According to r2SCAN+rVV10, SbOF₃ (P2₁/m, monoclinic) has a shear modulus of 27 GPa and an E of 64 GPa. According to DFT-HSE06, Sn₆SiO₈ (F4̄3m, cubic) has a theoretical band gap Eg of 2.2 eV. At the r2SCAN+rVV10 level, FeZr₄Ru₃Te₄ (P4̄3m, cubic) shows a net magnetic moment μ of 0.0 μB per atom. At the DFT-r2SCAN level, CsNi₂₀N₄ (Cmmm, orthorhombic) shows a bulk modulus K of 67 GPa.